crystal	space group	functional	result
SnTl2As2Se6	P-3	r²SCAN+rVV10 shifted to the HSE06 gap	n⊥c (λ = 589 nm) 3.52; refractive index n in the crystallographic c direction at λ = 589 nm 2.80
RhPrSi2	Cmcm	r²SCAN	mean Pr Bader volume 19.9 Å3; mean Rh Bader volume 20.8 Å3; mean Si Bader volume 17.4 Å3